Simulation summary

| crystal | system | theory | remark | result |
|---|---|---|---|---|
| amorphous WO3 with 4.1 OH per nm² (a model of tungsten's native oxide) | reaction [C4H9O3P]H* + HfCl4 → [C4H9O3P]HfCl3* + HCl at a full inhibitor layer of butylphosphonic acid (bound by BuPO3H2 + OH* → PC4H10O3* + H2O; 1.4 per nm²), 1.46 nm² cell | r²SCAN+rVV10 | an unconfirmed saddle; one patch of a glass that a learned potential made | reacting H–Cl bond distance at the saddle point 1.48 angstrom; reacting Hf–O bond distance at the saddle point 2.29 angstrom; reacting O–H bond distance at the saddle point 1.32 angstrom; reacting Hf–Cl bond distance at the saddle point 2.58 angstrom |
| Ta (110), bare | reaction [C6H5N]H* + HfCl4 → [C6H5N]HfCl3* + HCl at a full inhibitor layer of aniline (bound by aniline → C6H6N* + ½ H2; 2.4 per nm²), supercell area of 1.23 nm² | r²SCAN+rVV10 | - | reacting H–Cl bond distance at the saddle point 1.35 angstrom; reacting Hf–N bond distance at the saddle point 2.20 angstrom; reacting N–H bond distance at the saddle point 1.97 angstrom; reacting Hf–Cl bond distance at the saddle point 3.02 angstrom |
| non-crystalline Al$_{2}$O$_{3}$ with 7.2 surface OH groups per square nanometer | reaction O-H* + WOCl4 → O-WOCl3* + HCl at a full inhibitor layer of (dimethylamino)trimethylsilane (bound by SiMe3(NMe2) + H* → SiC3H9* + C2H7N; 2.7 per nm²), supercell area of 1.11 nm² | r²SCAN+rVV10 | one patch of a glass that a learned potential made; the slab has a lower form | reacting H–Cl bond distance at the saddle point 1.41 angstrom; reacting W–O bond distance at the saddle point 1.90 angstrom; reacting O–H bond distance at the saddle point 1.46 angstrom; reacting W–Cl bond distance at the saddle point 3.13 angstrom |
| non-crystalline SiO$_{2}$ with 4.1 surface OH groups per square nanometer | reaction O-H* + HfCl4 → O-HfCl3* + HCl at a full inhibitor layer of benzoic acid (bound by PhCOOH + OH* → C7H5O2* + H2O; 3.4 per nm²), less one molecule per cell,, supercell area of 1.45 nm² | r²SCAN+rVV10 | one patch of a glass that a learned potential made; the slab has a lower form | reacting H–Cl bond distance at the saddle point 1.33 angstrom; reacting Hf–O bond distance at the saddle point 2.03 angstrom; reacting O–H bond distance at the saddle point 1.63 angstrom; reacting Hf–Cl bond distance at the saddle point 2.83 angstrom |
| Si(100)(2×1) saturated with one OH/H pair per dimer (all OH on one side of the row) | reaction O-H* + MoCl5 → O-MoCl4* + HCl at a full inhibitor layer of (dimethylamino)trimethylsilane (bound by SiMe3(NMe2) + H* → SiC3H9* + C2H7N; 3.4 per nm²), less one molecule per cell,, supercell area of 1.18 nm² | r²SCAN+rVV10 | its electronic state is in doubt | reacting H–Cl bond distance at the saddle point 1.38 angstrom; reacting Mo–O bond distance at the saddle point 2.07 angstrom; reacting O–H bond distance at the saddle point 1.48 angstrom; reacting Mo–Cl bond distance at the saddle point 2.84 angstrom |
| non-crystalline HfO$_{2}$ with 6.7 surface OH groups per square nanometer | reaction O-H* + HfCl4 → O-HfCl3* + HCl at a full inhibitor layer of trichloro(propyl)silane (bound by Si(nPr)Cl3 + H* → SiC3H7Cl2* + HCl; 2.5 per nm²), less one molecule per cell,, supercell area of 1.19 nm² | r²SCAN+rVV10 | one patch of a glass that a learned potential made | reacting H–Cl bond distance at the saddle point 1.38 angstrom; reacting Hf–O bond distance at the saddle point 2.16 angstrom; reacting O–H bond distance at the saddle point 1.48 angstrom; reacting Hf–Cl bond distance at the saddle point 3.07 angstrom |